Crystal & Case & Functional & Remark & Dopant segregation energy ΔE_seg from the middle of the film (negative when favoured) [eV per N] \\
\hline
free-standing (001) slab of polar orthorhombic (Pca21) Hf0.5Zr0.5O2 with 6 cation layers & polar axis c, Hf and Zr in alternate planes, 1×2 cell, with 2 × (OH⁻ added on the positive face and H⁺ added on the negative face), doped with 1 N for O and 1 F for O per 53 Å² cell, dopants in the outermost cation layer at the polarization's positive face & r2SCAN+rVV10 & this method missed its lab check; includes a lasting rearrangement of the host & -1.644 \\
vacuum-separated HfO2 (-111) slab containing 6 cation layers and constructed from the monoclinic structure (space group P21/c) & bare, doped with 2 N for O and 1 O vacancy per 44 Å² cell, dopants in the second cation layer & one-shot HSE06 on r2SCAN+rVV10 orbitals and geometries & the same calculation in r2SCAN+rVV10 missed its lab check; includes a move of the O vacancy to the surface & -0.412 \\
vacuum-separated ZrO2 (111) slab containing 6 cation layers and constructed from the monoclinic structure (space group P21/c) & bare, doped with 2 N for O and 1 O vacancy per 49 Å² cell, dopants in the outermost cation layer & r2SCAN+rVV10 & this method missed its lab check & -0.571 \\